Calculated properties

Calculations on the reaction O-[C6H11]* + MoO2Cl2 → O-MoOCl2(O[C6H11])* at a full inhibitor layer of 3-hexyne (bound by hexyne + H* → C6H11*; 2.7 per nm²) on amorphous WO3 with 4.1 OH per nm² (a model of tungsten's native oxide) (1.46 nm² cell) with optB88-vdW//r²SCAN+rVV10 (remark: not checked against measurements; a surface atom is drawn up, over an unknown barrier; from a constrained structure, not a true saddle; its electronic state is in doubt; one patch of a glass that a learned potential made) yield an apparent barrier (transition state vs. separated reactants) of 2.17 eV and a surface reaction barrier starting from the adsorbed state of 2.83 eV. With r²SCAN+rVV10, we obtain for HfCl4 adsorbed on a full inhibitor layer of acetylacetone (enol) (bound by Hacac + OH* → C5H7O2* + H2O; 2.8 per nm²), less one molecule per cell, on Co native oxide surface model: wurtzite CoO(0001), 5.7 OH/nm², all bridging (1.40 nm² cell) (remark: not checked against measurements; includes a rearrangement of the surface) a molecular adsorption energy (negative if bound) of -3.47 eV. With optB88-vdW//r²SCAN+rVV10, we obtain for the reaction MoCl5 → MoCl4* + Cl* at a full inhibitor layer of benzaldehyde (bound by benzaldehyde → benzaldehyde*; 2.2 per nm²), less one molecule per cell, on bare TiN(100) (1.78 nm² cell) (remark: not checked against measurements; its electronic state is in doubt; other bonds change too; the inhibitors move aside, over an unknown barrier) a reaction energy from the separated reactants to the adsorbed products of -5.33 eV. With HSE06-D3(BJ)//r²SCAN+rVV10, we obtain for the reaction [C2H3O2]* + HfCl4 → Cl* + [C2H3O2]HfCl3* at a full inhibitor layer of acetic acid (bound by AcOH + OH* → C2H3O2* + H2O; 4.5 per nm²), less one molecule per cell, on hydroxylated monoclinic ZrO2(-111) facet bearing 4.5 bridging OH groups per square nanometer (1.33 nm² cell) (remark: not checked against measurements; in the adsorbed product the ligand only bridges to the surface) a reaction energy from the separated reactants to the adsorbed products of -2.86 eV. Calculations on the reaction Y(MeCp)3 → C18H20Y* + H* (by C-H scission; Y(MeCp)3 = tris(methylcyclopentadienyl)yttrium) at a full inhibitor layer of (dimethylamino)trimethylsilane (bound by SiMe3(NMe2) → SiC5H14N* + ½ H2; 2.0 per nm²), less one molecule per cell, on clean W(110) (1.48 nm² cell, gas at 10 Pa) with transition-state theory on r²SCAN+rVV10 (remark: not checked against measurements; assumes that the H is carried off; with estimated vibrations) yield a base-10 logarithm of the per-site net rate in s⁻¹ at 150 °C, assuming no competing reactions of -0.2, a base-10 logarithm of the per-site net rate in s⁻¹ at 250 °C, assuming no competing reactions of 2.3 and a base-10 logarithm of the per-site net rate in s⁻¹ at 350 °C, assuming no competing reactions of 3.8. With transition-state theory on optB88-vdW//r²SCAN+rVV10, we obtain for pentakis(dimethylamido)tantalum adsorbed on a full inhibitor layer of bis(dimethylamino)dimethylsilane (bound by SiMe2(NMe2)2 → SiC4H12N* + C2H6N*; 1.3 per nm²), less one molecule per cell, on bare cubic TaN(100), distorted (1.54 nm² cell, gas at 10 Pa) (remark: not checked against measurements; its electronic state is in doubt; the ideal slab's distortion is peculiar to this cell; with estimated vibrations) a log10 of the equilibrium fractional coverage by the intact molecule at 250 °C, ignoring reactions of -1.1. With transition-state theory on r²SCAN+rVV10, we obtain for the reaction O-H* + HfCl4 → O-HfCl3* + HCl at a full inhibitor layer of 1,2,4-triazole (bound by triazole + OH* → C2H2N3* + H2O; 4.2 per nm²), less one molecule per cell, on a-HfO2 with a surface OH coverage of 6.7 per nm² (1.19 nm² cell, gas at 10 Pa) (remark: not checked against measurements; an unconfirmed saddle; one patch of a glass that a learned potential made; with estimated vibrations) an Arrhenius activation energy referenced to the adsorbed state at 250 °C of 1.20 eV, a log10 of the prefactor of the reaction from the adsorbed state in s⁻¹ at 250 °C of 13.1, a log10 of the forward rate constant from the adsorbed state (s⁻¹) at 250 °C of 1.5 and a base-10 logarithm of the reactive sticking coefficient, 250 °C of -2.7. Calculations on the reaction Hf(NEtMe)4 → C12H31HfN4* + H* (by C-H scission; Hf(NEtMe)4 = tetrakis(ethylmethylamido)hafnium) on ruthenium (0001) with 100% of its fcc hollows filled by adsorbed H (1.01 nm² cell) with rev-vdW-DF2//r²SCAN+rVV10 (remark: not checked against measurements) yield a reaction energy before product desorption, relative to the separated reactants, with the surface annealed of -0.54 eV.